First-principles data

With r²SCAN+rVV10, we obtain for a (001)-oriented surface of dilithium naphthalenedicarboxylate (C₁₂H₆Li₂O₄) (P2₁/c) (outermost layer H, subsurface O, from the bulk band edges) an electron affinity χ of 3.25 eV.